First-principles data

formula; space group; case; theory; remark; result
24R-SiC; -; -0.5% (0001) biaxial strain; PET-MAD-S 1.6+D3(BJ) (machine-learned potential); -; "energy difference ΔE with respect to the unstrained lattice 0.899 meV atom⁻¹; mean in-plane normal stress in the tension-positive convention -2.849 GPa"
monoclinic PtTiS4; No. 10; -; PBE+D3(BJ); doubtful: the gap is so narrow that the bands may be inverted; harmonic average of the effective mass of holes over crystal directions 0.438 m_0
monoclinic Co3RuSi8; No. 12; at p = 1.5 GPa; DFT-PBEsol; -; V/N 12.9 Å3/atom
orthorhombic ordered W0.5Mo0.5; No. 65; -1.5% (001) biaxial strain; revTPSS; -; "mean density of states in a window of roughly ±0.2 eV centred on E_F 0.518 states/eV per atom; ⟨v_F⟩ 7.952 10⁵ m/s; mean in-plane normal stress in the tension-positive convention -8.523 GPa"